DFT results

| Formula | Space group | Method | Energy above hull [meV/atom] | Density [g/cm³] | Formation energy with spin-orbit coupling [eV/atom] |
|---|---|---|---|---|---|
| TlCoInCl$_{6}$ | C2, #5 | r2SCAN+U+rVV10 | 24 | 3.92 | -1.194 |